Calculated properties

BEEF-vdW gives Cs3Rb2AuSb2 [R-3m] (remark: doubtful) a direction-averaged hole mass m_h (harmonic mean) of 1.115 mₑ.

DFT (PBEsol) predicts that Ti3Zn2Ga [P4/mmm] has a bulk elastic modulus of 125 GPa.